DFT results

| crystal | space group | case | functional | electron band mass [m_0] |
|---|---|---|---|---|
| marcasite-type ruthenium diarsenide | - | uniaxial [010] strain of +0.75% | GGA-PBEsol | 0.74 |
| CaZn3O4 | Amm2 | -1% biaxial strain in the (010) plane | GGA-PBEsol | 0.23 |